First-principles data

We ran DFT-PBEsol on adsorbed H* on the (100) facet of Cu (Fm-3m) (unreconstructed vicinal (9 -1 1) surface, steps along [011], terrace width 11.4 Å, one H per 7.6 Å of step length, H at a step site, bound to 1 step-edge and 2 step-foot Cu atoms) (remark: converged only to about 0.04 eV) and found that its change in the work function from the clean surface's is 0.03 eV. We ran DFT-PBEsol on gold as a solute on the (111) face of Ni (Fm-3m) (unreconstructed vicinal (557), A-type steps, 12.0 Å terraces, Au substituting for a step-edge Ni atom, one per 7.3 Å of step length) (remark: converged only to about 0.04 eV) and found that its change in the work function from the clean surface's is 0.06 eV. When the solute Sn on the (0001) surface of Ru (P63/mmc) (unreconstructed, with the A step (close-packed, with a square microfacet), on the vicinal (01-19) surface with terraces 10.5 Å wide on average, between A and B steps in turn, one Sn per 8.1 Å of step, with Sn attached to the step as an adatom) is calculated with DFT-PBEsol (remark: converged only to about 0.04 eV), the change in the work function from the clean surface's is -0.01 eV. When indium as a solute on the (111) face of Pd (Fm-3m) (In adatom at an hcp hollow site on the terrace, unreconstructed vicinal (557) surface, A-type steps, terrace width 13.4 Å, one In per 8.2 Å of step length) is calculated with DFT-PBEsol (remark: converged only to about 0.04 eV), the change in the work function from the clean surface's is -0.37 eV. When adsorbed H* on the (110) facet of Mo (Im-3m) (unreconstructed vicinal (5 4 -1) surface, steps along [1-11], terrace width 11.5 Å, one H per 8.1 Å of step length, H at a step site, bound to 2 step-edge Mo) is calculated with DFT-PBEsol (remark: converged only to about 0.04 eV), the change in the work function from the clean surface's is 0.09 eV. We ran DFT-PBEsol on adsorbed H* on the (111) facet of Pt (Fm-3m) (surface: vicinal (332) (unreconstructed), step: B (close-packed, triangular microfacet), terrace width: 12.8 Å, coverage: 1 H/8.3 Å of step, adsorption site: mid-terrace, coordination: 1 Pt_terrace) (remark: converged only to about 0.04 eV) and found that its change in the work function from the clean surface's is -0.06 eV.